Calculated properties

## bare TiN(100), ordered monolayer of the carboxylic acid C8H8O2 (R-COOH → RCOO* + ½ H2, R = benzyl), 3.2 molecules per nm², 2 per cell
optB88-vdW on rev-vdW-DF2 geometries results
remark: not checked against measurements
reaction energy per molecule (from the uncoated surface and the gas, negative if favourable): -3.00 eV

## gold (Au) [Fm-3m, cubic], Ca diffusion by exchange with a vacancy, replacing gold, with a gold-site vacancy as its partner
optB86b-vdW on r2SCAN geometries results
remark: the same calculation in r2SCAN missed its lab check on differences between solutes
activation energy of diffusion with equilibrium vacancies: 1.02 eV
activation energy of diffusion at a fixed vacancy concentration: 0.40 eV

## bare Co(0001) surface, band of the bend of CH bonded to two C and Co (the 3rd highest in wavenumber of 3 such; 2 modes per cell) at the reacting site after the step aniline → NHPh* + H* (aniline dissociates at a bond to H), computational cell 0.8 nm² in area
rev-vdW-DF2 results
remark: not checked against measurements; the product may have lower forms
infrared intensity (per cell, field normal to the surface): 19 km/mol

## gas-phase protolytic release of EtCpH from (EtCp)Rh(CO)2 by HBr, leaving RhBr(CO)2, EtCpH: 1-ethylcyclopentadiene
transition-state theory with Eckart tunneling on r2SCAN-D4//ωB97X-D3(BJ) results
remark: the same calculation in ωB97M-V missed its lab check on rates
log10 of the rate constant in cm³ molecule⁻¹ s⁻¹ (100 °C, high-pressure limit): -22.5
log10 of the rate constant in cm³ molecule⁻¹ s⁻¹ (200 °C, high-pressure limit): -20.6
log10 of the rate constant in cm³ molecule⁻¹ s⁻¹ (300 °C, high-pressure limit): -19.4
log10 of the rate constant in cm³ molecule⁻¹ s⁻¹ (400 °C, high-pressure limit): -18.5

## the reaction Pt(CH2CHCH2)2* → Pt(CH2CHCH2)* + CH2CHCH2* on Si-terminated PtSi(011) (axes b < a < c) precovered with 3.8 CH2CHCH2 per nm², 1.58 nm² cell
harmonic transition-state theory on r2SCAN+rVV10//rev-vdW-DF2 results
remark: the same calculation in rev-vdW-DF2 missed its lab check on clean surfaces' barriers; the layer rearranges into a higher form than its reference, and a lower one may exist; no saddle, and the path may rise further; may be too fast, as any rise to the separated fragments isn't counted
log10 of the forward rate constant in s⁻¹ (200 °C): 8.0
log10 of the forward rate constant in s⁻¹ (300 °C): 8.9
log10 of the forward rate constant in s⁻¹ (400 °C): 9.6

## ruthenium(IV) oxide (RuO2) [P42/mnm, tetragonal], Ar diffusing interstitially, highest-lying saddle-point configuration for argon migration in the [001] direction, with 6 O and 6 Ru beside the migrating atom
r2SCAN results
remark: run without spin, though r2SCAN would give the crystal moments; rough, from a coarse k-mesh
relaxation volume: 10.8 Å³

## O vacancy near the interface of an amorphous Al2O3 layer on a WSe2 monolayer, within a-Al2O3, 4.9 Å beyond interface 2, first shell of 3 Al
HISS results
remark: one site in one model; not converged with the cell's size; a lower structure may be missing; the same calculation in HSE06 missed its lab check
transition level above valence band of monolayer WSe2 (+2/0): 1.51 eV

## an uncharged 180° domain wall in an SnS-type monolayer of PbGeSe2 (Ge and Se above, Pb and Se below), started on a row with an upper metal, two walls per 6 cells
PBEsol results
remark: not checked against measurements; the wall may be at a saddle, and functionals differ widely
wall energy (negative if stripes are preferred): 36.80 meV/Å
peak polar displacement between the walls as a share of the uniform layer's: 1.11

## dissociation of adsorbed HCHO into adsorbed CH2 and O on PF3-precovered Ir(111) (2.9 PF3 per nm²), slab area 1.03 × 10⁻¹⁴ cm² per cell
harmonic transition-state theory on optB88-vdW//rev-vdW-DF2 results
remark: the same calculation in rev-vdW-DF2 missed its lab check on clean surfaces' barriers; any barrier to entering the layer is left out
log10 of the reaction probability per collision from the gas (300 °C, if the layer doesn't block it): -3.9

## HZO (HfZrO4) [Pc, monoclinic], complex of Y substituting for Hf and N substituting for O, ordered alloy, lowest-energy configuration for each charge state
HSE06 results
remark: the supercell may bias an open shell's anisotropy; its two charges lie on unlike sites or axes; not checked against measurements
transition level above the valence band top at a hydrostatic volume change of -1.5% (+3/+2): 1.334 eV
transition level above the valence band top at a hydrostatic volume change of +1.5% (+3/+2): 1.448 eV
transition level above the valence band top at -2% biaxial strain in the (001) plane (+3/+2): 1.376 eV
transition level above the valence band top at +2% biaxial strain in the (001) plane (+3/+2): 1.433 eV
transition level above the valence band top at -1% strain under uniaxial stress along [100] (+3/+2): 1.314 eV
transition level above the valence band top at +1% strain under uniaxial stress along [100] (+3/+2): 1.459 eV

## three-coordinated Si defect (2 × Si, 1 × O neighbors) near the interface of Si(001) with HfSiO4, 0.7 Å into the Si from interface 1, the upper (001) face of Si against HfSiO4, total charge 0, reaction: Si-H + HCl → Si-Cl + H2
HISS results
remark: one path at one site in one model; the products have a lower arrangement; not checked against measurements
reverse barrier: 1.63 eV
reaction energy (final less initial state): -0.80 eV

## monoclinic gallium(III) oxide, complex of an O vacancy defect and C substituting for O, first O site 3-coordinate by Ga, mean 1.91 Å, second O site 4-coordinate by Ga, mean 2.01 Å, spin-only moments 0 μB (charge 0) and 1 μB (charge -1)
HSE06 results
remark: one charge is never the lowest (negative U); one vibration describes it poorly; from an extrapolated curve; such barriers missed their lab check, and real ones can be far lower
Marcus capture barrier (electron capture at charge 0): 0.42 eV

## 2H-MoTe2 (P63/mmc) with Sb on 1% of the Te sites (2.6×10²⁰ cm⁻³), bulk layered crystal, periodic array of neutral dopants, at the undoped r2SCAN+rVV10 lattice, no spin-orbit coupling
TASK on r2SCAN+rVV10 geometries results
remark: not checked against measurements
shift of the valence band edge on doping (aligned at the host's cores): 0.037 eV
spectral weight kept by the valence band edge: 94 %
share of the valence band edge on Sb: 2.8 %
shift of the conduction band edge on doping (aligned at the host's cores): 0.010 eV
spectral weight kept by the conduction band edge: 99 %
share of the conduction band edge on Sb: 0.1 %

## gaseous SnMe3(CH2tBu), name: trimethyl(neopentyl)tin
G0W0@ωB97X-D3(BJ)//ωB97X-D3(BJ) results
remark: not checked against measurements
binding energy of occupied level 14 (counted from the highest, with levels of like energy grouped): 22.2 eV
binding energy of occupied level 15 (counted from the highest, with levels of like energy grouped): 22.3 eV
binding energy of occupied level 16 (counted from the highest, with levels of like energy grouped): 25.6 eV

## α-AlF3, (11-20) surface, reaction Al(C2H5)2* + F* → Al vacancy + AlF(C2H5)2(g) at a top Al atom (originally bonded to 5 F), periodic surface cell, 1.39 nm² in area
ωB97M-V//r2SCAN+rVV10 results
remark: not checked against measurements; a state may be metastable
desorption energy of the etch product: 2.80 eV

## dissociation of adsorbed SiClN(CH3)2 to adsorbed SiN(CH3)2 and Cl on Sc/Si-terminated ScSi(010) (unit cell with c < a < b)
optB88-vdW//rev-vdW-DF2 results
remark: the same calculation in rev-vdW-DF2 missed its lab check; the saddle is mainly another motion than the bond's breaking
activation barrier from the adsorbed reactant: 0.02 eV